DFT results

r²SCAN+rVV10 gives the etch step *Hf + *OH + HF(g) + NH3(g) → *Hf-F + H2O(g) + NH3(g) (HF turning OH into H2O, with NH3 as the proton's relay) on hydroxylated monoclinic HfO2(001), with 7.6 bridging OH per nm² (1.06 nm² cell) (remark: the saddle covers only a later part of the step) an interatomic Hf-F distance in the activated complex (bond made by the reaction) of 2.01 angstrom, an interatomic N-H distance in the activated complex (bond made by the reaction) of 1.03 angstrom, an interatomic O-H distance in the activated complex (bond made by the reaction) of 1.19 angstrom, a r(F-H) at the TS, bond broken of 1.83 angstrom, a r(N-H) at the TS, bond broken of 1.33 angstrom and an O–Hf distance at the saddle point, shorter of two bonds broken by the reaction of 2.17 angstrom.

RPBE predicts that Au grain-boundary diffusion in the Σ = 11 (113)[1$\bar{1}$0] symmetric tilt GB of FCC Rh (remark: the same calculation in r2SCAN missed its lab check) has a migration energy of the Au–vacancy pair on Rh sites along [1$\bar{1}$0] of 1.11 eV and a migration energy of the Au–vacancy pair on Rh sites along [33$\bar{2}$] of 1.85 eV.

HSE06 (relaxed in HSE06) gives O interstitial in an amorphous In-Ga mixed oxide (In:Ga = 1:2 by moles of metal) (site hosting a peroxide anion at net defect charge 0, cation–O distances 1.95 Å (Ga) and 2.18 Å (In) for one atom, 2.14 and 2.15 Å (both In) for the other) (remark: a learned potential made the glass; not checked against measurements, and a related check on crystals missed; one site in one model; includes a lasting rearrangement of the glass) a transition level ε(-/2-) measured down from the CBM of 1.81 eV, a transition level ε(0/2-) measured from the VBM of 2.02 eV and a transition level ε(-/2-) measured from the VBM of 1.28 eV.

r2SCAN gives the 10 non-hydroxyl O atoms (those within 4 Å of the defect) at interstitial H (charge +1; as a hydroxyl; nearest metals Ga at 2.4 Å, Zn at 2.6 Å, Zn at 2.7 Å, In at 2.7 Å and Ga at 3.0 Å) in amorphous 2:1:3 indium-gallium-zinc oxide (remark: not checked against measurements; a learned potential made the glass; without the cell's charged background, about 0.2 eV higher per unit of positive charge) an average defect-induced change in the initial-state O 1s binding energy of the same atoms of 0.10 eV.

HSE06 gives Os on Ti's site in tetragonal SrTiO3 (space group I4/mcm) (charge -1, spin 1/2, about C4h symmetry, nucleus: O with 1 Ti at 1.90 Å, 1 Os at 1.99 Å and 2 Sr at 2.70 Å, 1.99 Å from the atom with the most spin, mean of 4 alike) (remark: some of the distortion may be the host's own) an oxygen-17 hyperfine interaction tensor eigenvalue closest to zero of 3.73 MHz, a ¹⁷O HFC principal value A$_{ii}$ (second largest in magnitude) of 8.01 MHz, a largest-magnitude principal value of the ¹⁷O hyperfine tensor of -14.4 MHz and an A$_{iso}$^core(¹⁷O) of 5.90 MHz.

ωB97M-V/SMD//B3LYP-D4 with no outer waters predicts that aqueous [Ge(C7H5O3)(OH)3(H2O)] (trigonal bipyramidal, singlet, ligand bound by 1 carboxyl O, protonated at phenolic O; ligand, in any protonation state: salicylate) has a HOMO level of -8.756 eV, a LUMO level (possibly a diffuse orbital) of 0.501 eV, a continuum solvation energy of -128.0 kJ mol⁻¹ and a molecular dipole moment of 10.69 D.

r²SCAN+rVV10 gives sphalerite-structure AlN:(B,Gd) with 16.7 at.% B and 16.7 at.% Gd relative to all cations (no applied stress, one SQS realization with cell contents Al$_{32}$B$_8$Gd$_8$N$_{48}$) a V/N$_{cation}$ of 21.76 Å3.

rev-vdW-DF2//r²SCAN+rVV10 predicts that the reaction H2 → H* + H* (dissociative adsorption) on pristine InP(110) surface (1.47 nm² slab cell) (remark: not checked against measurements) has an adsorption energy before reaction (negative if bound) of -0.07 eV, an E(product) − E(separated reactants) of 0.25 eV and a best-site reaction energy, separated reactants to product (best of the sites found) of -0.17 eV.